1. cubic pyrochlore Ca2Ta2O7, uniaxial [110] strain of +1%: PET-OMAD-S (machine-learned potential) ΔE vs. the undeformed cell 0.965 meV/atom, tension-positive uniaxial stress 2.417 GPa
2. monoclinic Ca5Pt4 (C2/m), +0.75% (001) biaxial strain: r²SCAN ΔE vs. the undeformed cell 0.625 meV/atom, average of the two in-plane principal stresses (tension taken as positive) 0.596 GPa
3. monoclinic SnGeBi4Te8 (Cm), uniaxial [010] strain of +1.5%: vdW-DF-C09 ΔE vs. the undeformed cell 0.941 meV/atom, tension-positive uniaxial stress 0.670 GPa
4. orthorhombic LaY2ScP4 (Imma), -2.25% equibiaxial strain in (001), other strain components zero: PET-OMAD-S (machine-learned potential) ΔE vs. the undeformed cell 14.61 meV/atom, average of the two in-plane principal stresses (tension taken as positive) -5.018 GPa